According to hybrid DFT (HSE06), a (001) slab of beta-AgCuPO4 (Ag termination above O, from the bulk band edges) has an electron affinity of 3.82 eV. According to r²SCAN+U, a (10-1) slab of scandium vanadium oxide (Sc7V9O24) (P1, #1) (Sc termination above Sc2O5, from the bulk band edges) has an electron affinity of 2.55 eV.